amorphous InGaZnO4 quenched at 3 K/ps, O atom (bonded to 1 Ga and 2 Zn; 2.72 Å from the defect) at an O vacancy (charge +2; the missing O was bonded to 2 Ga and 1 Zn; nearest metals Ga at 1.9 Å, Ga at 2.0 Å, Zn at 2.7 Å, Zn at 2.8 Å and Zn at 3.2 Å)
functional: LAK on r2SCAN geometries
remark: such values missed their lab check; a learned potential made the glass
electric quadrupole coupling constant C_Q of the O-17 nucleus: 4.98 MHz